Calculated properties

Experimentally, AlSb (cubic, F-43m) has a density of 4.26 g/cm³ (298 K). Experimentally, AlSb (zincblende, F-43m) has a cohesive energy of 165 kcal/mol. We ran r2SCAN+rVV10 on wurtzite aluminum antimonide and found that its mass density is 4.23 g/cm³, its energy relative to competing phases is 8 meV/atom and its energy of cohesion is 3.50 eV/atom.
When the actinium copper tin selenide AcCuSnSe$_3$ (Cmcm, no. 63) is calculated with hybrid DFT (HSE06), the calculated E$_g$^dir is 1.57 eV.